Computed values

Within r²SCAN, C on Si's site near the interface of nitrided SiO2 on the polar faces of 4H-SiC (1.1 Å into the 4H-SiC from interface 2, the C face, (000-1), of 4H-SiC against nitrided SiO2, at a site bonded to 2 C + 2 N) (remark: one site in one model; includes a wider rearrangement of the stack; the same calculation in HSE06 missed its lab check) is found to have an effective correlation energy U (charge -1) of 0.85 eV.